## O-site N dopant in a-InGaZnO4 (270 K/ps quench), 4-fold O site, pre-defect distances 1.90/2.04 Å to Ga and 2.12/2.30 Å to In
DD-PBE0 results
remark: a learned potential made the glass; not checked against measurements, and a related check on crystals missed; one site in one model
transition level below conduction band (+1/-1): 0.99 eV
transition level above valence band (+1/-1): 2.59 eV